Computed values

Task: estimate the DFT (PBE) result for a (1 1 0) slab of MoGeSi [No. 107] (t_film = 11.6 Å).
Answer: electronic density of states near the Fermi level (within about 0.2 eV) 0.578 states/eV per atom

Q: What does DFT (PBE) give for the (001) surface of IrTe2 [Pa-3] (13.1 Å film)?
A: The electronic density of states near the Fermi level (within about 0.2 eV) is 0.455 states/eV per atom.

Q: What does PW91 give for the (100) surface of AgCuAu2Sn2 [Immm] (4.1 Å film)?
A: The electronic density of states near the Fermi level (within about 0.2 eV) is 0.344 states/eV per atom.

Task: estimate the DFT (PBE) result for rock-salt SnAs [Fm-3m] (remark: doubtful).
Answer: electronic density of states near the Fermi level (within about 0.2 eV) 0.326 states/eV per atom